{"compound": "VTiSiC3", "space_group": "P3m1", "system": "at 3 GPa", "method": "HSE06", "calculated E_gap [eV]": 0.0}
{"compound": "Sr2ZnO2Br2", "space_group": "C2/m", "method": "HSE06", "calculated E_gap [eV]": 5.1}
{"compound": "TiRuTe", "space_group": "F-43m", "system": "cell parameters taken from TiFeTe", "method": "GW (G0W0 from r2SCAN)", "calculated E_gap [eV]": 1.3}
{"compound": "Au2GaAlO4", "space_group": "Pnnm", "method": "HSE06", "calculated E_gap [eV]": 1.5}